First-principles data

r²SCAN ΔSCF on r²SCAN+rVV10 geometries run on OH-terminated α-cristobalite SiO2(101) bearing 4.9 single Si–OH groups per square nanometer, C atom (in C4H12NO3Si; bonded to 2 H, O and Si) of the adsorbed product of the step O-SiMe2(NMe2)* + O3 → O-SiMe(NMe2)(CH2-OOOH)* (earlier: SiMe2(NMe2)2 binds at O-H and loses NMe2 as HNMe2), coverage 0.61 per nm² (remark: not checked against measurements; the product may have lower forms) finished: ΔEb(C 1s) vs. C bound to 3 H and one Si in gaseous (CH3)2Si[N(CH3)2]2 = 1.99 eV, C 1s core-level shift in the initial-state approximation, referenced to C bonded to 3 H and Si in gaseous Me2Si(NMe2)2 = 2.68 eV, final-state contribution to the C 1s binding-energy shift relative to C bonded to 3 H and Si in gas-phase SiMe2(NMe2)2 = -0.69 eV
PBEsol ΔSCF on r²SCAN+rVV10 geometries run on clean (110) surface of molybdenum, C atom (bonded to 2 C and S, and to Mo of the surface) of intact adsorbed PhSH, coverage 0.89 per nm² (remark: not checked against measurements; at best metastable, as a reacted form is lower) finished: core-level C 1s binding-energy shift (relative to C bonded to 2 C and S in gaseous PhSH, after adding the adsorbate-free surface's work function) = -1.63 eV
r²SCAN ΔSCF on r²SCAN+rVV10 geometries run on bare Ru(0001), C atom (in C6H14NSi; bonded to H, N and 2 C; one of 2 alike) of reacted SiH3(NiPr2) (split into C6H14NSi (on Ru) and 3 × H (on Ru)), coverage 0.99 per nm² (remark: not checked against measurements; other products may be lower; the hole is probably overscreened in this small cell; a charge-transfer final state, so the main line may lie higher) finished: core-level C 1s binding-energy shift (relative to C bonded to H, N and 2 C in gaseous SiH3(NiPr2), after adding the adsorbate-free surface's work function) = -0.45 eV, final-state (screening) part of the C 1s shift (relative to C bonded to H, N and 2 C in gaseous SiH3(NiPr2), after adding the adsorbate-free surface's work function) = -1.50 eV
HSE06 ΔSCF on r²SCAN+rVV10 geometries run on β-Si3N4(0001) surface with 6.0 NH2 and 6.0 NH groups per nm², C atom (bonded to H, 2 C and Mg; one of 7 alike) of intact adsorbed MgCp2, coverage 0.67 per nm² (remark: not checked against measurements; partly dissociated, with a bond stretched by over 18%) finished: C 1s XPS chemical shift vs. C bonded to H, 2 C and Mg in gaseous Cp2Mg = -1.99 eV